First-principles data

An In atom (neighbours O at 2.06, 2.10 and 2.16 Å; nearest metal In at 3.28 Å; 2.38 Å from the defect) with the most spin in its sphere at an O vacancy (charge +1; the missing O was bonded to 3 In and 1 Ga; nearest metals Ga at 2.2 Å, In at 2.3 Å, In at 2.4 Å, In at 2.8 Å and In at 3.0 Å) in amorphous InGaZnO4 of low density (5.53 g/cm³) was studied in HSE06 on r2SCAN geometries (remark: not checked against measurements; a learned potential made the glass; this method's Ga and In couplings were 30 to 70% too small in two measured radicals; the isotropic part lacks core polarization; this form is never the stable one in HSE06), where its isotropic hyperfine parameter a for In-115 equals 5503 MHz, its principal ¹¹⁵In hyperfine coupling constant of least magnitude equals 5392 MHz, its ¹¹⁵In hyperfine interaction along the principal axis of second-strongest coupling equals 5399 MHz and its largest-magnitude eigenvalue of the In-115 hyperfine matrix equals 5719 MHz.